DFT results

Compound, Space group, Case, Theory, Remark, Result
Sr2Ca2MgZn3, "Fmmm, #69", -, WC, -, density of states within about 0.4 eV of the Fermi level 0.742 states/eV per atom
CdSn2Te3, "I4/mmm, #139", "Bi(Sn), substitution level 1/10", LDA, -, density of states within about 0.4 eV of the Fermi level 0.211 states/eV per atom
YRh2Zn3, "P6/mmm, #191", "Al(Zn), substitution level 1/18", LDA, -, density of states within about 0.4 eV of the Fermi level 0.642 states/eV per atom
Ag5In3, "P3m1, #156", -, r2SCAN, -, density of states within about 0.4 eV of the Fermi level 0.316 states/eV per atom
MgPt6Pd, "Fm-3m, #225", "neutral V(Pt), calculated in a cell of 32 atoms", r2SCAN, -, density of states within about 0.4 eV of the Fermi level 0.969 states/eV per atom
Ti2MnIr2CuGa2, "P-4m2, #115", "Sn(Ga), substitution level 1/8", OFR2, -, density of states within about 0.4 eV of the Fermi level 0.354 states/eV per atom
MoGeSi, "Fmm2, #42", -, r²SCAN+rVV10, -, density of states within about 0.4 eV of the Fermi level 0.134 states/eV per atom
Hf2Ni3CuAl2, "P3m1, #156", "Fe(Ni) (next to 3 Al, 1 Cu, 4 Hf and 3 Ni), 16.7% Fe substitution", HSE06, -, density of states within about 0.4 eV of the Fermi level 0.335 states/eV per atom
ordered Hf0.75Zr0.25C, "Pm-3m, #221", "neutral V(C) (next to 6 Hf), calculated in a cell of 64 atoms", PBEsol, "doubtful: the k-mesh, or the interpolation on it, may be too coarse", density of states within about 0.4 eV of the Fermi level 0.149 states/eV per atom
Nb4Cu8Al3Ga, "I4/mmm, #139", -, BEEF-vdW, -, density of states within about 0.4 eV of the Fermi level 0.547 states/eV per atom; energy of mixing from NbCu2Al and NbCu2Ga in the P4/mmm structure 0.583 meV/atom
Co4InSe8, "F-43m, #216", "neutral V(Co), calculated in a cell of 26 atoms", r2SCAN, -, density of states within about 0.4 eV of the Fermi level 0.578 states/eV per atom
MoPtNi2, "I4/mmm, #139", "neutral V(Mo), calculated in a cell of 32 atoms", r²SCAN+rVV10, -, density of states within about 0.4 eV of the Fermi level 0.809 states/eV per atom
ordered Hf0.5Zr0.5Fe2, "F-43m, #216", -, r2SCAN, -, density of states within about 0.4 eV of the Fermi level 0.527 states/eV per atom; spin polarisation near the Fermi level 0.68 %; largest spin moment on one atom 2.408 μB
MgCu9Sn2, "C2/m, #12", "neutral Cu(Sn), calculated in a cell of 36 atoms", PBEsol, -, density of states within about 0.4 eV of the Fermi level 0.371 states/eV per atom
Si11C3, "Cm, #8", -, PBEsol, -, density of states within about 0.4 eV of the Fermi level 0.193 states/eV per atom
CrB-type ZrSi, -, "In(Zr), substitution level 1/12", PBEsol, -, density of states within about 0.4 eV of the Fermi level 0.405 states/eV per atom